Calculated properties

1. β-N$_{4}$Si$_{3}$, Sn$_{Si}$, charge -2, Sn relaxed off the site, like an interstitial beside a vacancy: GGA-PBEsol (remark: its small supercell probably lowers the symmetry) distance from Sn to N (the nearest N among the neighbors of Sn and of its starting site) 2.13 Å, stretching force constant between Sn and N (the nearest N among the neighbors of Sn and of its starting site) 8.0 eV/Å², distance from Sn to N (the 2nd to 3rd nearest N among the neighbors of Sn and of its starting site) 2.18 Å, stretching force constant between Sn and N (the 2nd to 3rd nearest N among the neighbors of Sn and of its starting site) 6.2 eV/Å², distance from Sn to N (the 4th nearest N among the neighbors of Sn and of its starting site) 3.62 Å, stretching force constant between Sn and N (the 4th nearest N among the neighbors of Sn and of its starting site) -0.6 eV/Å²
2. bare Cu(111) vs. AlN(0001) with every outermost Al atom capped, NH$_{2}$:NH$_{3}$ = 3:1, initial uptake of tetraisopropoxohafnium with no inhibitor, precursor at 10 Pa: transition-state theory on rev-vdW-DF2//r²SCAN+rVV10 (no better than guessing on published processes) (remark: this method missed its lab check on sticking probabilities; first steps on ideal surfaces, not a film's selectivity; the limits are for a further step that takes 1 s or no time; this approach missed its lab check on selectivity; uptake on AlN may be too low; uptake on Cu(111) may be too high) lower limit of log10 of the uptake rate on Cu(111) over that on AlN (150 °C) 5.8, lower limit of log10 of the uptake rate on Cu(111) over that on AlN (250 °C) 5.0, lower limit of log10 of the uptake rate on Cu(111) over that on AlN (350 °C) 4.5, upper limit of log10 of the uptake rate on Cu(111) over that on AlN (150 °C) 8.6, upper limit of log10 of the uptake rate on Cu(111) over that on AlN (250 °C) 8.2, upper limit of log10 of the uptake rate on Cu(111) over that on AlN (350 °C) 7.2
3. clean c-TaN(100) with a distorted structure, N atom (bonded to 2 C and Si, and to Ta of the surface) of intact adsorbed SiMe3(NMe2), coverage 0.65 per nm²: r²SCAN ΔSCF on r²SCAN+rVV10 geometries (remark: not checked against measurements; the thin slab distorts; the surface is metastable, as it has a lower form; the slab is probably too thin, so it may be 0.4 eV off; at best metastable, as a reacted form is lower) initial-state part of the N 1s shift (relative to N bonded to 2 C and Si in gaseous SiMe3(NMe2), after adding the adsorbate-free surface's work function) 2.48 eV
4. the product complex of the gas-phase protolysis RhCp(CO)2 + HCl → RhCl(CO)2 + CpH, singlet: PBE0-D3(BJ)//ωB97X-D3(BJ) (remark: not checked against measurements) enthalpy at 298 K relative to the separated reactants -18.1 kJ/mol